{"formula": "Sr₂Rh₂Ir", "sg": "No. 71", "xc": "DFT (r2SCAN)", "Sr 4d partial density of states at the Fermi level per eV per Sr atom": 0.18, "Rh 4d partial density of states at the Fermi level per eV per Rh atom": 0.62, "Ir 5d partial density of states at the Fermi level per eV per Ir atom": 0.74}
{"formula": "Y₄Te₂SeS", "sg": "No. 10", "xc": "r2SCAN+rVV10", "Y 4d partial density of states at the Fermi level per eV per Y atom": 0.53, "Te 5s partial density of states at the Fermi level per eV per Te atom": 0.004, "Te 5p partial density of states at the Fermi level per eV per Te atom": 0.057, "Se 4p partial density of states at the Fermi level per eV per Se atom": 0.030, "S 3p partial density of states at the Fermi level per eV per S atom": 0.025}
{"formula": "Ba₃Pb₅", "sg": "No. 63", "xc": "DFT (r2SCAN)", "Ba 5d partial density of states at the Fermi level per eV per Ba atom": 0.55, "Pb 6s partial density of states at the Fermi level per eV per Pb atom": 0.023, "Pb 6p partial density of states at the Fermi level per eV per Pb atom": 0.43}
{"formula": "FeCo2Ir", "sg": "P4/mmm", "xc": "DFT (r2SCAN)", "Fe 3d partial density of states at the Fermi level per eV per Fe atom": 0.45, "Co 3d partial density of states at the Fermi level per eV per Co atom": 0.67, "Ir 5d partial density of states at the Fermi level per eV per Ir atom": 0.59}
{"formula": "Ti₂GeH", "sg": "No. 140", "xc": "DFT (r2SCAN)", "Ti 3d partial density of states at the Fermi level per eV per Ti atom": 0.84, "Ge 4s partial density of states at the Fermi level per eV per Ge atom": 0.002, "Ge 4p partial density of states at the Fermi level per eV per Ge atom": 0.037, "H 1s partial density of states at the Fermi level per eV per H atom": 0.008}
{"formula": "SrAu₆Sn₂", "sg": "No. 123", "xc": "DFT (r2SCAN)", "Sr 4d partial density of states at the Fermi level per eV per Sr atom": 0.29, "Au 5d partial density of states at the Fermi level per eV per Au atom": 0.073, "Sn 5s partial density of states at the Fermi level per eV per Sn atom": 0.074, "Sn 5p partial density of states at the Fermi level per eV per Sn atom": 0.31}
{"formula": "AuH₃SI₃", "sg": "No. 7", "xc": "r2SCAN+rVV10", "Au 5d partial density of states at the Fermi level per eV per Au atom": 0.12, "H 1s partial density of states at the Fermi level per eV per H atom": 0.00, "S 3p partial density of states at the Fermi level per eV per S atom": 0.002, "I 5p partial density of states at the Fermi level per eV per I atom": 0.12}
{"formula": "Ba₃Pt₃Zn", "sg": "No. 12", "xc": "DFT (r2SCAN)", "Ba 5d partial density of states at the Fermi level per eV per Ba atom": 0.36, "Pt 5d partial density of states at the Fermi level per eV per Pt atom": 0.12, "Zn 3d partial density of states at the Fermi level per eV per Zn atom": 0.006}
{"formula": "BaNiSn₂Ge", "sg": "No. 107", "xc": "DFT (r2SCAN)", "Ba 5d partial density of states at the Fermi level per eV per Ba atom": 0.20, "Ni 3d partial density of states at the Fermi level per eV per Ni atom": 0.37, "Sn 5s partial density of states at the Fermi level per eV per Sn atom": 0.067, "Sn 5p partial density of states at the Fermi level per eV per Sn atom": 0.25, "Ge 4s partial density of states at the Fermi level per eV per Ge atom": 0.023, "Ge 4p partial density of states at the Fermi level per eV per Ge atom": 0.40}
{"formula": "Y₂Ga₂Ge", "sg": "No. 12", "xc": "DFT (r2SCAN)", "Y 4d partial density of states at the Fermi level per eV per Y atom": 0.69, "Ga 4s partial density of states at the Fermi level per eV per Ga atom": 0.020, "Ga 4p partial density of states at the Fermi level per eV per Ga atom": 0.25, "Ge 4s partial density of states at the Fermi level per eV per Ge atom": 0.030, "Ge 4p partial density of states at the Fermi level per eV per Ge atom": 0.13}
{"formula": "SrGe", "sg": "Pnma", "xc": "DFT (r2SCAN)", "Sr 4d partial density of states at the Fermi level per eV per Sr atom": 0.26, "Ge 4s partial density of states at the Fermi level per eV per Ge atom": 0.021, "Ge 4p partial density of states at the Fermi level per eV per Ge atom": 0.14}
{"formula": "CaMgPtGa", "sg": "C2/m", "xc": "DFT (r2SCAN)", "Ca 3d partial density of states at the Fermi level per eV per Ca atom": 0.43, "Pt 5d partial density of states at the Fermi level per eV per Pt atom": 0.21, "Ga 4s partial density of states at the Fermi level per eV per Ga atom": 0.065, "Ga 4p partial density of states at the Fermi level per eV per Ga atom": 0.63}
{"formula": "TiRhAs", "sg": "No. 62", "xc": "DFT (r2SCAN)", "Ti 3d partial density of states at the Fermi level per eV per Ti atom": 0.23, "Rh 4d partial density of states at the Fermi level per eV per Rh atom": 0.13, "As 4s partial density of states at the Fermi level per eV per As atom": 0.001, "As 4p partial density of states at the Fermi level per eV per As atom": 0.031}
{"formula": "La3NiGa2", "sg": "Pnma", "xc": "DFT (r2SCAN)", "La 5d partial density of states at the Fermi level per eV per La atom": 0.65, "La 4f partial density of states at the Fermi level per eV per La atom": 0.080, "Ni 3d partial density of states at the Fermi level per eV per Ni atom": 0.40, "Ga 4s partial density of states at the Fermi level per eV per Ga atom": 0.014, "Ga 4p partial density of states at the Fermi level per eV per Ga atom": 0.73}
{"formula": "MgRhIrO₆", "sg": "No. 163", "xc": "DFT (r2SCAN)", "Rh 4d partial density of states at the Fermi level per eV per Rh atom": 1.06, "Ir 5d partial density of states at the Fermi level per eV per Ir atom": 1.01, "O 2p partial density of states at the Fermi level per eV per O atom": 0.43}
{"formula": "La2Ag2In", "sg": "Cmmm", "xc": "DFT (r2SCAN)", "La 5d partial density of states at the Fermi level per eV per La atom": 1.23, "La 4f partial density of states at the Fermi level per eV per La atom": 0.12, "Ag 4d partial density of states at the Fermi level per eV per Ag atom": 0.042, "In 5s partial density of states at the Fermi level per eV per In atom": 0.058, "In 5p partial density of states at the Fermi level per eV per In atom": 0.45}
{"formula": "La₅Co₃", "sg": "No. 2", "xc": "DFT (r2SCAN)", "La 5d partial density of states at the Fermi level per eV per La atom": 0.72, "La 4f partial density of states at the Fermi level per eV per La atom": 0.072, "Co 3d partial density of states at the Fermi level per eV per Co atom": 0.48}
{"formula": "VTe2", "sg": "C2/m", "xc": "r2SCAN+rVV10", "V 3d partial density of states at the Fermi level per eV per V atom": 0.78, "Te 5s partial density of states at the Fermi level per eV per Te atom": 0.008, "Te 5p partial density of states at the Fermi level per eV per Te atom": 0.29}
{"formula": "LaNi4Al", "sg": "Cmmm", "xc": "DFT (r2SCAN)", "La 5d partial density of states at the Fermi level per eV per La atom": 0.33, "La 4f partial density of states at the Fermi level per eV per La atom": 0.037, "Ni 3d partial density of states at the Fermi level per eV per Ni atom": 0.33, "Al 3p partial density of states at the Fermi level per eV per Al atom": 0.25}
{"formula": "Sr₂CoRu₃Si₄", "sg": "No. 115", "xc": "DFT (r2SCAN)", "Sr 4d partial density of states at the Fermi level per eV per Sr atom": 0.52, "Co 3d partial density of states at the Fermi level per eV per Co atom": 0.60, "Ru 4d partial density of states at the Fermi level per eV per Ru atom": 0.70, "Si 3p partial density of states at the Fermi level per eV per Si atom": 0.31}
{"formula": "Mg₈PtBi₂", "sg": "No. 12", "xc": "DFT (r2SCAN)", "Pt 5d partial density of states at the Fermi level per eV per Pt atom": 0.086, "Bi 6s partial density of states at the Fermi level per eV per Bi atom": 0.010, "Bi 6p partial density of states at the Fermi level per eV per Bi atom": 0.32}
{"formula": "SrRh₂GaSn", "sg": "No. 129", "xc": "DFT (r2SCAN)", "Sr 4d partial density of states at the Fermi level per eV per Sr atom": 0.38, "Rh 4d partial density of states at the Fermi level per eV per Rh atom": 0.42, "Ga 4s partial density of states at the Fermi level per eV per Ga atom": 0.059, "Ga 4p partial density of states at the Fermi level per eV per Ga atom": 0.44, "Sn 5s partial density of states at the Fermi level per eV per Sn atom": 0.050, "Sn 5p partial density of states at the Fermi level per eV per Sn atom": 0.34}
{"formula": "NbWSi₄", "sg": "No. 12", "xc": "DFT (r2SCAN)", "Nb 4d partial density of states at the Fermi level per eV per Nb atom": 0.62, "W 5d partial density of states at the Fermi level per eV per W atom": 0.48, "Si 3p partial density of states at the Fermi level per eV per Si atom": 0.074}
{"formula": "Y₆CS₅", "sg": "No. 12", "xc": "DFT (r2SCAN)", "Y 4d partial density of states at the Fermi level per eV per Y atom": 0.58, "C 2p partial density of states at the Fermi level per eV per C atom": 0.074, "S 3p partial density of states at the Fermi level per eV per S atom": 0.063}
{"formula": "NiCu₄Zn₄", "sg": "No. 139", "xc": "DFT (r2SCAN)", "Ni 3d partial density of states at the Fermi level per eV per Ni atom": 0.74, "Cu 3d partial density of states at the Fermi level per eV per Cu atom": 0.095, "Zn 3d partial density of states at the Fermi level per eV per Zn atom": 0.008}
{"formula": "SrPtZn₂Ge", "sg": "No. 44", "xc": "DFT (r2SCAN)", "Sr 4d partial density of states at the Fermi level per eV per Sr atom": 0.66, "Pt 5d partial density of states at the Fermi level per eV per Pt atom": 0.37, "Zn 3d partial density of states at the Fermi level per eV per Zn atom": 0.013, "Ge 4s partial density of states at the Fermi level per eV per Ge atom": 0.047, "Ge 4p partial density of states at the Fermi level per eV per Ge atom": 0.62}
{"formula": "SrRh₃Al₂", "sg": "No. 191", "xc": "DFT (r2SCAN)", "Sr 4d partial density of states at the Fermi level per eV per Sr atom": 0.22, "Rh 4d partial density of states at the Fermi level per eV per Rh atom": 0.46, "Al 3p partial density of states at the Fermi level per eV per Al atom": 0.29}
{"formula": "Sc2TiRu5Si2", "sg": "P4/mbm", "xc": "DFT (r2SCAN)", "Sc 3d partial density of states at the Fermi level per eV per Sc atom": 0.50, "Ti 3d partial density of states at the Fermi level per eV per Ti atom": 0.52, "Ru 4d partial density of states at the Fermi level per eV per Ru atom": 0.82, "Si 3p partial density of states at the Fermi level per eV per Si atom": 0.25}
{"formula": "Ca₃Cu₂Si₄", "sg": "No. 12", "xc": "DFT (r2SCAN)", "Ca 3d partial density of states at the Fermi level per eV per Ca atom": 0.34, "Cu 3d partial density of states at the Fermi level per eV per Cu atom": 0.13, "Si 3p partial density of states at the Fermi level per eV per Si atom": 0.38}
{"formula": "Y₃MnB₇", "sg": "No. 63", "xc": "DFT (r2SCAN)", "Y 4d partial density of states at the Fermi level per eV per Y atom": 0.33, "Mn 3d partial density of states at the Fermi level per eV per Mn atom": 0.65, "B 2p partial density of states at the Fermi level per eV per B atom": 0.067}
{"formula": "Ca₂RuCu₃Ga₄", "sg": "No. 115", "xc": "DFT (r2SCAN)", "Ca 3d partial density of states at the Fermi level per eV per Ca atom": 0.29, "Ru 4d partial density of states at the Fermi level per eV per Ru atom": 0.68, "Cu 3d partial density of states at the Fermi level per eV per Cu atom": 0.086, "Ga 4s partial density of states at the Fermi level per eV per Ga atom": 0.050, "Ga 4p partial density of states at the Fermi level per eV per Ga atom": 0.40}
{"formula": "LaCuGe₂", "sg": "No. 63", "xc": "DFT (r2SCAN)", "La 5d partial density of states at the Fermi level per eV per La atom": 0.33, "La 4f partial density of states at the Fermi level per eV per La atom": 0.082, "Cu 3d partial density of states at the Fermi level per eV per Cu atom": 0.090, "Ge 4s partial density of states at the Fermi level per eV per Ge atom": 0.043, "Ge 4p partial density of states at the Fermi level per eV per Ge atom": 0.22}